DFT results

PBEsol predicts that LuBrI2 (P21/m) has a calculated Eg of 2.34 eV. r2SCAN+SOC predicts that B4Ta2W (#71) has a N(E) within ~0.2 eV of EF of 0.292 states/eV per atom.